LC-ωPBE-D3(BJ)/SMD//B3LYP-D4 gives the aqueous cleavage of the In-O bond of In(OH)2(H2O)-OIn(OH)2(H2O) (a cluster model of In2O3) by Cl⁻ (3 further explicit waters, etchant at 1 mol/L, a path on which the metal first binds the new group) (remark: this method missed its lab check; the metal has fewer neighbors than in many solids, so may react far more easily than its film; the metal may hold too few waters; ωB97M-V's barriers on metals are below measured ones; forms with a further bridge, which can be much lower, were left out) a Gibbs free energy barrier at 25 °C (largest rise from the reactants or any preceding minimum) of 40.6 kJ mol⁻¹ and a log10 of the pseudo-first-order Eyring rate constant per bond in s⁻¹ at 25 °C and 1 mol/L etchant of 5.7.
rev-vdW-DF2 gives one N atom in Rh(110) (substitutional site, top surface layer) (optimized geometry has N off its nominal site) (remark: this method missed its lab check on pure metals; metastable, as the impurity lies lower away from the site) a substitutional incorporation energy (N source: gaseous NH3 minus 3/2 H2, Rh sink: crystalline Rh) of 1.29 eV and a seg. energy (ref. like site at depth 5.2 Å, negative favors this site) of -2.11 eV.
r2SCAN+rVV10 gives tricarbonyl(trimethylenemethane)ruthenium adsorbed on a full inhibitor layer of 3-hexyne (bound by hexyne → C6H9* + H*; 2.6 per nm²) on clean (001) surface of C54-type TiSi2 (1.57 nm² supercell) (remark: the slab has a lower form) a shortest C–H distance between the molecule and an inhibitor (C in the molecule, H in the inhibitor) of 2.58 Å, a height of the precursor Ru atom above the topmost heavy atom of the undisturbed layer of 2.4 Å and a Bader net charge of the adsorbate of -0.02 e.
detailed balance with unit sticking on RPBE//rev-vdW-DF2 predicts that Al(CH3)F2 on the Al/Co-terminated (110) surface of CoAl (remark: the same calculation in rev-vdW-DF2 missed its lab check on binding energies; some starts fell apart, so it may be short-lived) has a log10(k_des/s⁻¹) at 200 °C of 8.1, a log10(k_des/s⁻¹) at 300 °C of 9.7 and a log10(k_des/s⁻¹) at 400 °C of 10.8.
PBEsol gives Cl substituting for Al at the coincidence interface of Al-terminated θ-CuAl2(001) with O-terminated α-quartz SiO2(0001) (area per solute 1.08 nm², supercell with 3:5 surface cells, rotation angle 15°, in-plane strains in SiO2 of 3.5% and -0.4%) (remark: not checked against measurements; an idealized interface, with no sites tried inside the SiO2; the partner has distorted; the solute relaxes over 1 Å off that site) an E_seg at the most stable segregation site, relative to a substitutional site in bulk CuAl2 (negative if bound) of -2.76 eV.
r2SCAN-D4/SMD//B3LYP-D4 with no outer waters predicts that the reaction [MoOF5(OH)]²⁻ + HF ⇌ [MoOF6]²⁻ + H2O in aqueous solution (remark: not checked against measurements, and ωB97M-V/SMD's mean absolute error on binding constants is 8.1 log units) has a decimal logarithm of the equilibrium constant K at 25 °C of 6.8.
ωB97M-V//ωB97X-D3(BJ) gives the gas-phase dissociation SiF2(OtBu)⁺ → SiF2⁺ + OtBu (remark: not checked against measurements) a ΔE of dissociation at 0 K of 6.20 eV.
rev-vdW-DF2 gives the band of the Si-H stretch of SiH2 bonded to two O (2 modes per cell) at the reacting site after the step O-H* + O-SiH3* → (O)2SiH2* + H2 (earlier: SiH3(NiPr2) binds at O-H and loses NiPr2 as HNiPr2) on amorphous SiO2 with a surface OH density of 4.1 nm⁻² (cell area 1.5 nm²) (remark: one small patch, and a learned potential made the glass; the product may have lower forms) a mean bond distance of the stretching bonds of 1.482 Å.
scalar-relativistic r2SCAN predicts that the Li–Hg pair (neutral atoms, isolated) (sign convention: + for a positive Hg end, state: lowest found) has an electric dipole moment at an internuclear distance of 0.9 Å of -4.04 D, an electric dipole moment at an internuclear distance of 1 Å of -3.73 D, an electric dipole moment at an internuclear distance of 1.1 Å of -3.29 D, an electric dipole moment at an internuclear distance of 1.2 Å of -2.99 D, an electric dipole moment at an internuclear distance of 1.3 Å of -2.81 D and an electric dipole moment at an internuclear distance of 1.4 Å of -2.72 D.
r2SCAN predicts that Li substituting for Zn (Li(Zn)) in ZnO (lowest-energy configuration for each charge state) (remark: not checked against measurements) has a ΔV_rel (q = -1, EF = EV) of -4.1 Å3, a trace of the relaxation volume tensor for q = -1, EF at the CBM of -5.8 Å3, a change in formation energy per unit tensile biaxial strain in the (001) plane for charge state -1 with the Fermi level at the valence band maximum of 45 meV/% and a formation energy change per unit tensile strain under [100] uniaxial stress, q = -1, EF at the valence band maximum of 12 meV/%.
harmonic transition-state theory on rev-vdW-DF2 predicts that MoO2Cl2* → MoOCl2* + O* on Mo(321) precovered with 10.8 O/nm² (surface cell area 1.11 nm²) (remark: this method missed its lab check on clean surfaces' barriers; the barrier may be far too high, as the path may not begin at the reactant's lowest pose; the saddle has no imaginary mode on a rigid slab; the layer rearranges into a higher form than its reference, and a lower one may exist; an earlier saddle may be higher; may be too fast, as any rise to the separated fragments isn't counted) has a log10 of the probability of reaction per impinging gas molecule at 300 °C, provided the layer does not block it of 0.0.
rev-vdW-DF2 predicts that the reaction Zn(N(CH3)2)(C2H5)* → Zn(C2H5)* + N(CH3)2* on W(110) (remark: this method missed its lab check; no saddle, as the path falls straight to the products; the top lies below the separated reactants or products) has a peak energy of the proposed reaction pathway with respect to the adsorbed reactant of -0.09 eV and a highest energy on the proposed pathway, relative to the vapour-phase reactant of -2.87 eV.